Calculated properties

Calculations on Sb at the Ga position in GaP (charge +2, atom: Ga with 4 P at 2.35 to 2.41 Å, 3.9 Å from the defect) with HSE06 ΔSCF on r²SCAN geometries (remark: such values missed their lab check, which had only other elements; one k-point can split like atoms by about 0.3 eV) yield a Ga 2p XPS chemical shift relative to the defect-free host of 0.66 eV.

Calculations on a single In adatom on W(100) with transition-state theory on r²SCAN+rVV10 (remark: this method missed its lab check on barriers; the slab's magnetism may be an artefact; the prefactor is assumed, and may be tenfold off) yield an exchange rate per path with a surface atom at 25 °C of 1.2e-17 s⁻¹, an exchange rate per path with a surface atom at 100 °C of 1e-11 s⁻¹, an exchange rate per path with a surface atom at 250 °C of 5.7e-05 s⁻¹ and an exchange rate per path with a surface atom at 400 °C of 0.32 s⁻¹.

With binary-encounter-Bethe (BEB) theory on G0W0 levels//ωB97X-D3(BJ), we obtain for gaseous InBr (name: indium monobromide) (remark: not checked against measurements) a total electron-impact ionization cross section at 70 eV of 9.21 Å², a total electron-impact ionization cross section at 100 eV of 8.67 Å², a total electron-impact ionization cross section at 200 eV of 6.73 Å², a total electron-impact ionization cross section at 500 eV of 3.98 Å² and a total electron-impact ionization cross section at 1000 eV of 2.43 Å².

Calculations on In2O3 (Ia-3) with Br on 2.08% of the O sites (9.5×10²⁰ cm⁻³) (periodic array of neutral dopants, at the undoped r2SCAN lattice, no spin-orbit coupling) with LAK on r²SCAN geometries (remark: the same calculation in HSE06 missed its lab check) yield a calculated doping-induced band gap change between the host-like band edges of 0.036 eV.